DFT results

| formula | space group | method | result |
|---|---|---|---|
| InZn$_5$Y$_2$ | No. 63 | r²SCAN | 5p-projected electron count per In site in the occupied bands 3.1; indium 5p band centre (filled states only, Fermi level at zero) -2.03 eV |
| CdHg$_2$MgS$_4$ | No. 121 | r²SCAN+rVV10 | band-gap shift per unit pressure 37.6 meV/GPa; computed change in band gap per unit volumetric strain -2.32 eV; computed volume deformation potential of the minimum direct band gap -2.32 eV; hydrostatic bulk modulus 61.7 GPa |
| Sc5AsP4 | I4/m | r²SCAN | average volume of scandium atoms by Bader partitioning 10.6 Å^3; average volume of arsenic atoms by Bader partitioning 28.6 Å^3; average volume of phosphorus atoms by Bader partitioning 27.4 Å^3 |
| Sr13Rh2 | P-1 | r²SCAN | minimum strontium–rhodium bond distance d$_{min}$ 2.92 angstrom; distance between nearest strontium atoms 4.11 angstrom |